rVV10 predicts that Sb substituting for Se (site 4 of 5) in Hf4S3Se5 (P3m1) (1 in 20) has a substitution energy of 2.4 eV.